Simulation summary

Crystal  Symmetry  System  Theory  Result
zinc blende SiSn  -  -  r2SCAN  lattice constant a 6.014 Å; density 4.482 g/cm³; mean distance to the nearest neighbour 2.604 Å
Al3Ta3N8  P-6  at 15 GPa  HSE06@PBE  calculated band gap 2.05 eV